First-principles data

antiparallel HfSe2/GaSe heterobilayer with AbbA CbA stacking (HfSe2 on top), stacking notation starts at the bottom, capitals mark anions, common in-plane lattice imposed on the layers by rev-vdW-DF2 (remark: not checked against measurements; sensitive to the choice of valence shells) -> energy relative to AbbA BaC stacking -18.15 meV per unit cell, interlayer spacing between the facing atomic planes 3.084 Å
bare Ru(0001), reaction MoCp2H2 → C10H11Mo* + H* (by C-H scission; MoCp2H2 = bis(cyclopentadienyl)dihydridomolybdenum), 1.01 nm² cell by optB88-vdW//r2SCAN+rVV10 (remark: r2SCAN+rVV10 missed its lab check on barriers; crowded by its periodic images) -> transition-state energy (relative to the separated reactants) -2.68 eV
near-surface H out-diffusion in Rh(111), the most weakly bound atom of an adsorbed layer of 14.2 H atoms/nm² (8 per cell), with the others left on the surface, from its most stable site 2.15 to 4.3 Å deep to that up to 2.15 Å deep, no tunneling by BEEF-vdW + harmonic transition-state theory on rescaled rev-vdW-DF2 geometries and vibrations (remark: not checked against measurements) -> log10 of the rate constant in s⁻¹ (200 °C) 7.8, log10 of the rate constant in s⁻¹ (300 °C) 8.7, log10 of the rate constant in s⁻¹ (400 °C) 9.3
InGaZnO4 (space group #10), defect pair of a Hf dopant on an In site and a Hf dopant on an In site (HfIn–HfIn), Ga and Zn ordered in rows, charge +2, on the In site with 6 O at 2.17 to 2.23 Å, atom: Hf with 7 O at 2.08 to 2.30 Å, part of the defect by r2SCAN ΔSCF (remark: such values missed their lab check, which had only other elements; the frozen core may make Hf's shifts 10 to 20% too large) -> core-level Hf 4f binding-energy shift (relative to Hf on Ga's site at charge +1) 0.65 eV, initial-state part of the Hf 4f shift (relative to Hf on Ga's site at charge +1) 0.71 eV, final-state (screening) part of the Hf 4f shift (relative to Hf on Ga's site at charge +1) -0.06 eV